{"formula": "Np(BF4)3", "sg": "P63/m", "xc": "r2SCAN+U", "number of 6d electrons per neptunium atom in filled states": 0.9, "occupied Np 6d band centre relative to the VBM [eV]": -7.17, "number of 5f electrons per neptunium atom in filled states": 4.1, "occupied Np 5f band centre relative to the VBM [eV]": -0.12, "number of 2p electrons per boron atom in filled states": 0.8, "occupied B 2p band centre relative to the VBM [eV]": -8.04}
{"formula": "CeYGa3", "sg": "Cmcm", "xc": "r2SCAN", "number of 4s electrons per gallium atom in filled states": 1.0, "occupied Ga 4s band centre relative to EF [eV]": -6.52, "number of 4p electrons per gallium atom in filled states": 2.3, "occupied Ga 4p band centre relative to EF [eV]": -2.12}
{"formula": "Rh5SnP", "sg": "P4/mmm", "xc": "r2SCAN", "number of 4d electrons per rhodium atom in filled states": 8.3, "occupied Rh 4d band centre relative to EF [eV]": -2.63, "number of 5s electrons per tin atom in filled states": 1.3, "occupied Sn 5s band centre relative to EF [eV]": -8.62, "number of 5p electrons per tin atom in filled states": 2.6, "occupied Sn 5p band centre relative to EF [eV]": -4.30}
{"formula": "Mg5Ga2Bi", "sg": "I4/mcm", "xc": "r2SCAN", "number of 4s electrons per gallium atom in filled states": 1.6, "occupied Ga 4s band centre relative to EF [eV]": -6.43, "number of 4p electrons per gallium atom in filled states": 3.5, "occupied Ga 4p band centre relative to EF [eV]": -2.66, "number of 6s electrons per bismuth atom in filled states": 1.9, "occupied Bi 6s band centre relative to EF [eV]": -11.54}
{"formula": "MgHfIr2", "sg": "Fm-3m", "xc": "r2SCAN", "number of 5d electrons per hafnium atom in filled states": 3.1, "occupied Hf 5d band centre relative to EF [eV]": -3.57, "number of 5d electrons per iridium atom in filled states": 8.2, "occupied Ir 5d band centre relative to EF [eV]": -3.26}
{"formula": "Ca2Rh3P2", "sg": "C2/m", "xc": "r2SCAN", "number of 4d electrons per rhodium atom in filled states": 8.5, "occupied Rh 4d band centre relative to EF [eV]": -2.66, "number of 3p electrons per phosphorus atom in filled states": 3.8, "occupied P 3p band centre relative to EF [eV]": -4.53}
{"formula": "NaCa2SbCl8", "sg": "P2/m", "xc": "r2SCAN+rVV10", "number of 5s electrons per antimony atom in filled states": 2.0, "occupied Sb 5s band centre relative to the VBM [eV]": -7.02, "number of 5p electrons per antimony atom in filled states": 1.9, "number of 3p electrons per chlorine atom in filled states": 5.6, "occupied Cl 3p band centre relative to the VBM [eV]": -2.09}
{"formula": "FeAuSb4", "sg": "P21/c", "xc": "r2SCAN", "number of 5p electrons per antimony atom in filled states": 3.4, "occupied Sb 5p band centre relative to EF [eV]": -3.11}
{"formula": "C6H6BrFeNO3S2", "sg": "P21/c", "xc": "r2SCAN+rVV10", "number of 2p electrons per carbon atom in filled states": 2.4, "occupied C 2p band centre relative to the VBM [eV]": -5.78, "number of 2p electrons per oxygen atom in filled states": 4.4, "occupied O 2p band centre relative to the VBM [eV]": -6.64, "number of 3p electrons per sulfur atom in filled states": 4.2, "occupied S 3p band centre relative to the VBM [eV]": -2.23}
{"formula": "Mg3MnO4", "sg": "Pmmm", "xc": "r2SCAN+U", "number of 3d electrons per manganese atom in filled states": 5.2, "occupied Mn 3d band centre relative to the VBM [eV]": -2.60, "number of 2p electrons per oxygen atom in filled states": 5.5, "occupied O 2p band centre relative to the VBM [eV]": -3.90}
{"formula": "RhGe2Te2Se2", "sg": "C2/m", "xc": "r2SCAN+rVV10", "number of 4d electrons per rhodium atom in filled states": 8.3, "occupied Rh 4d band centre relative to EF [eV]": -2.81, "number of 4s electrons per germanium atom in filled states": 1.5, "occupied Ge 4s band centre relative to EF [eV]": -8.35, "number of 4p electrons per germanium atom in filled states": 2.4, "number of 5s electrons per tellurium atom in filled states": 1.8}
{"formula": "Mn4P6N12S", "sg": "I-43m", "xc": "r2SCAN", "number of 3d electrons per manganese atom in filled states": 5.3, "occupied Mn 3d band centre relative to the VBM [eV]": -1.94, "number of 3p electrons per phosphorus atom in filled states": 1.4, "occupied P 3p band centre relative to the VBM [eV]": -7.64, "number of 2p electrons per nitrogen atom in filled states": 4.4, "occupied N 2p band centre relative to the VBM [eV]": -4.44}
{"formula": "Ag2FeScO4", "sg": "P-3m1", "xc": "r2SCAN+U", "number of 2p electrons per oxygen atom in filled states": 5.1, "occupied O 2p band centre relative to the VBM [eV]": -3.23}
{"formula": "CaMgAsI", "sg": "R-3m", "xc": "r2SCAN+rVV10", "number of 4s electrons per arsenic atom in filled states": 1.8, "occupied As 4s band centre relative to the VBM [eV]": -9.71, "number of 4p electrons per arsenic atom in filled states": 5.0, "occupied As 4p band centre relative to the VBM [eV]": -1.55, "number of 5p electrons per iodine atom in filled states": 5.7, "occupied I 5p band centre relative to the VBM [eV]": -2.05}
{"formula": "Ag2Zn2Ga7", "sg": "C2/c", "xc": "r2SCAN", "number of 4p electrons per gallium atom in filled states": 2.2, "occupied Ga 4p band centre relative to EF [eV]": -3.63}
{"formula": "AgMn2Se4", "sg": "P2/m", "xc": "r2SCAN", "number of 4d electrons per silver atom in filled states": 9.8, "occupied Ag 4d band centre relative to EF [eV]": -4.17, "number of 3d electrons per manganese atom in filled states": 5.3, "occupied Mn 3d band centre relative to EF [eV]": -3.61, "number of 4p electrons per selenium atom in filled states": 4.7, "occupied Se 4p band centre relative to EF [eV]": -3.25}
{"formula": "Rb3Pb2US6", "sg": "C2/m", "xc": "r2SCAN+rVV10", "number of 5f electrons per uranium atom in filled states": 2.8, "occupied U 5f band centre relative to the VBM [eV]": -0.76, "number of 3p electrons per sulfur atom in filled states": 4.7, "occupied S 3p band centre relative to the VBM [eV]": -1.81}
{"formula": "Pr2Pt2In", "sg": "P4/mbm", "xc": "r2SCAN", "number of 5p electrons per indium atom in filled states": 2.1, "occupied In 5p band centre relative to EF [eV]": -2.22}
{"formula": "La2RhAuGa", "sg": "P21/m", "xc": "r2SCAN", "number of 5d electrons per gold atom in filled states": 9.5, "occupied Au 5d band centre relative to EF [eV]": -4.92, "number of 4s electrons per gallium atom in filled states": 1.3, "occupied Ga 4s band centre relative to EF [eV]": -6.28, "number of 4p electrons per gallium atom in filled states": 2.1, "occupied Ga 4p band centre relative to EF [eV]": -2.63}
{"formula": "Ba2Ag3Ga5", "sg": "P-4m2", "xc": "r2SCAN", "number of 4p electrons per gallium atom in filled states": 2.4, "occupied Ga 4p band centre relative to EF [eV]": -2.76}
{"formula": "K2Tl2MnO6", "sg": "C2/m", "xc": "r2SCAN", "number of 3d electrons per manganese atom in filled states": 4.8, "occupied Mn 3d band centre relative to the VBM [eV]": -2.91, "number of 2p electrons per oxygen atom in filled states": 5.0, "occupied O 2p band centre relative to the VBM [eV]": -2.02}
{"formula": "EuMnOSe", "sg": "Cmc21", "xc": "r2SCAN", "number of 2p electrons per oxygen atom in filled states": 5.0, "occupied O 2p band centre relative to the VBM [eV]": -5.52, "number of 4p electrons per selenium atom in filled states": 4.8, "occupied Se 4p band centre relative to the VBM [eV]": -4.27}
{"formula": "C14H12O6S3", "sg": "C2/c", "xc": "r2SCAN+rVV10", "number of 3p electrons per sulfur atom in filled states": 3.0, "occupied S 3p band centre relative to the VBM [eV]": -4.70}
{"formula": "Gd3ONS2", "sg": "C2/m", "xc": "r2SCAN", "number of 5d electrons per gadolinium atom in filled states": 1.6, "occupied Gd 5d band centre relative to the VBM [eV]": -2.83, "number of 4f electrons per gadolinium atom in filled states": 7.1, "occupied Gd 4f band centre relative to the VBM [eV]": -3.31, "number of 2p electrons per oxygen atom in filled states": 4.8, "occupied O 2p band centre relative to the VBM [eV]": -2.79}
{"formula": "RbBa2V2F11", "sg": "I4/mmm", "xc": "r2SCAN+U", "number of 4p electrons per rubidium atom in filled states": 6.0, "occupied Rb 4p band centre relative to the VBM [eV]": -9.88, "number of 5p electrons per barium atom in filled states": 6.0, "occupied Ba 5p band centre relative to the VBM [eV]": -11.89, "number of 3d electrons per vanadium atom in filled states": 2.9, "occupied V 3d band centre relative to the VBM [eV]": -2.38}
{"formula": "HfGeSi", "sg": "Cmcm", "xc": "r2SCAN", "number of 3p electrons per silicon atom in filled states": 2.7, "occupied Si 3p band centre relative to EF [eV]": -4.17}
{"formula": "La6Fe2Zn", "sg": "Immm", "xc": "r2SCAN", "number of 3d electrons per zinc atom in filled states": 9.9, "occupied Zn 3d band centre relative to EF [eV]": -7.05}
{"formula": "Th8Al4H11", "sg": "P-42m", "xc": "r2SCAN", "number of 6d electrons per thorium atom in filled states": 2.7, "occupied Th 6d band centre relative to EF [eV]": -2.80, "number of 5f electrons per thorium atom in filled states": 0.5, "occupied Th 5f band centre relative to EF [eV]": -2.01, "number of 3p electrons per aluminum atom in filled states": 2.1, "occupied Al 3p band centre relative to EF [eV]": -1.62}
{"formula": "double perovskite Sr2MgUO6", "xc": "r2SCAN", "number of 6d electrons per uranium atom in filled states": 1.8, "occupied U 6d band centre relative to the VBM [eV]": -2.96, "number of 5f electrons per uranium atom in filled states": 2.5, "occupied U 5f band centre relative to the VBM [eV]": -1.69, "number of 2p electrons per oxygen atom in filled states": 4.9, "occupied O 2p band centre relative to the VBM [eV]": -1.79}
{"formula": "Y12Co6Sn", "sg": "Im-3", "xc": "r2SCAN", "number of 5p electrons per tin atom in filled states": 3.3, "occupied Sn 5p band centre relative to EF [eV]": -2.07}
{"formula": "Sr2Pd4InGe3", "sg": "P-4m2", "xc": "r2SCAN", "number of 4d electrons per palladium atom in filled states": 9.3, "occupied Pd 4d band centre relative to EF [eV]": -3.40, "number of 5s electrons per indium atom in filled states": 1.3, "occupied In 5s band centre relative to EF [eV]": -5.62, "number of 5p electrons per indium atom in filled states": 2.1, "occupied In 5p band centre relative to EF [eV]": -2.97}
{"formula": "Sc2Pt4GaAl", "sg": "Amm2", "xc": "r2SCAN", "number of 3d electrons per scandium atom in filled states": 1.8, "occupied Sc 3d band centre relative to EF [eV]": -2.59, "number of 5d electrons per platinum atom in filled states": 9.0, "occupied Pt 5d band centre relative to EF [eV]": -3.51, "number of 4s electrons per gallium atom in filled states": 1.2, "occupied Ga 4s band centre relative to EF [eV]": -7.05}